crystal & symmetry & case & theory & remark & result & observed \\
\hline
CoAsO$_4$ & Pnc2 & - & GGA-PBEsol & doubtful: it includes the strain energy of another functional's geometry & relative total energy (P2/m phase taken as zero) 27.13 meV per atom & - \\
Sr$_3$Ta$_2$O$_8$ & R$\bar{3}$m & - & GGA-PBEsol & - & CBM effective mass 0.42 m_0 & - \\
Ca$_2$IrNi$_3$P$_4$ & P$\bar{4}$m2 & at 8 GPa & r²SCAN & - & relative volume change -5.071 % & - \\
ScTiGeN & P$\bar{3}$m1 & - & RPA@r²SCAN & - & ΔE$_f$ -1.25 eV/atom & - \\
Ga$_2$ScAlO$_6$ & C2/m & on the lattice of Lu2ScAlO6 & SCAN & doubtful & directionally averaged hole effective mass (harmonic mean) 0.999 m_0 & - \\
Au$_4$MnTe$_4$ & I$\bar{4}$2m & - & r²SCAN+rVV10 & - & volume 27.0 A^3/atom & - \\
BaSrTaNbO$_6$ & F$\bar{4}$3m & - & LDA (VWN) & - & density of electronic states g(E) within roughly 0.2 eV on either side of the Fermi level 0.259 states/eV per atom & - \\
Pb3Se4 & C2/m & - & TM & doubtful: it includes the strain energy of another functional's geometry & ΔE$_f$ -0.32 eV/atom & - \\
C10H10Cl2CdN6O2 & P-1 & - & HSE06+D3 & - & theoretical minimum direct band gap 3.972 eV & - \\
Ca$_2$N$_2$S & C2/c & - & r²SCAN & - & unit-cell edge length a 13.74 Å; b-axis lattice constant 3.925 Å; lattice constant c 6.746 Å; ρ$_{calc}$ 2.663 g/cc; mean nearest-neighbor separation 1.998 Å; conventional-cell β 106.0 degrees & - \\
Rb$_2$HCl & P4/mmm & - & GGA-PBEsol & - & volume 32.2 A^3/atom & - \\
C6H8B2O4 & P-1 & - & rVV10 & - & ΔE$_f$ -0.78 eV/atom & - \\
CaK$_2$I$_4$ & C2/m & - & WC & doubtful: it includes the strain energy of another functional's geometry & ΔE$_f$ -1.71 eV/atom & - \\
Mg2GeO4 & I4/mmm & at 16 GPa & HSE06 & - & theoretical energy gap 5.09 eV & Mg2GeO4 (spinel, Fd-3m): optical gap 5.1 eV (film, spectroscopic ellipsometry) \\
Mg$_3$CuO$_4$ & R$\bar{3}$m & - & MACE-MPA-0 (machine-learned potential) & without LO-TO splitting & highest optical phonon frequency at Γ 614 cm⁻¹ & - \\
BaPb2Ta2O8 & R3m & - & SevenNet-l3i5+D3(BJ) (machine-learned potential) & - & ΔE$_f$ -2.34 eV/atom & - \\
Li$_2$MgI$_4$ & Cmmm & - & PET-MAD-S 1.6+D3(BJ) (machine-learned potential) & without LO-TO splitting & highest optical phonon frequency at Γ 301 cm⁻¹ & - \\
AgAlSiTe$_4$ & I$\bar{4}$ & +2.4% uniaxial strain along [001] & SCAN+rVV10 & - & theoretical minimum direct band gap 1.853 eV & - \\
Rb$_2$SiSb$_2$ & Ibam & - & LDA & - & ΔE$_f$ -0.31 eV/atom & - \\
Cd$_5$BeS$_5$Te & P3m1 & - & MACE-MPA-0 (machine-learned potential) & - & ΔE$_f$ -0.57 eV/atom & - \\
V$_2$Se$_5$ & P2$_1$/m & - & r²SCAN+D3(BJ) & - & density of electronic states g(E) within roughly 0.4 eV on either side of the Fermi level 0.370 states/eV per atom; spin polarization ratio near the Fermi energy 46.61 %; maximum local spin moment 1.479 μB & - \\
TiNbC & P3m1 & P3m1 order with 50% unlike pairs & r²SCAN & - & volume 13.5 A^3/atom & - \\
Ga2Bi2S5 & P-3m1 & on the lattice of Ga2Bi2Se5 & LDA & doubtful & density of electronic states g(E) within roughly 0.2 eV on either side of the Fermi level 0.191 states/eV per atom & - \\
NaPb$_2$F$_5$ & I4/mmm & - & vdW-DF3-opt2 & - & volume 17.2 A^3/atom & - \\
LiCuVF6 & P312 & - & r²SCAN & doubtful & ΔE$_f$ -2.79 eV/atom & - \\
HfFe$_4$Zr & F$\bar{4}$3m & on the lattice of HfFe4Pd & LAK & - & theoretical energy gap 0.00 eV & - \\
NaGaSe$_2$ & Ibam & - & mTASK & - & CBM effective mass 0.37 m_0 & - \\
V$_3$CuN & Pm$\bar{3}$m & - & LDA & - & volume 11.1 A^3/atom & - \\
Ca$_4$MgCdP$_2$As$_2$ & Cm & +1% biaxial strain in the (001) plane & r²SCAN & - & CBM effective mass 0.38 m_0 & - \\
WNi$_8$ & I4/mmm & -2.4% uniaxial strain along [100] & GGA-PBEsol & - & density of electronic states g(E) within roughly 0.2 eV on either side of the Fermi level 1.202 states/eV per atom; strain energy per atom 6.160 meV per atom; σ$_{uniaxial}$ (tensile > 0) -8.036 GPa & - \\
C$_3$H$_{12}$AlN & R3m & +2.4% biaxial strain in the (11-20) plane & r²SCAN+D3(BJ) & - & strain energy per atom 0.364 meV per atom; mean in-plane normal stress in the tension-positive convention 0.230 GPa & - \\
Cu6Sn & R-3m & +1.5% biaxial strain in the (10-10) plane & r²SCAN & - & density of electronic states g(E) within roughly 0.2 eV on either side of the Fermi level 0.285 states/eV per atom; strain energy per atom 1.895 meV per atom; mean in-plane normal stress in the tension-positive convention 1.232 GPa & - \\